Simulation summary

[OFR2] Cd3STe2 (P3m1), Ag substituting for Cd (next to 1 S and 3 Te), 16.7% Ag: calculated gap between filled and empty levels = 0.000 eV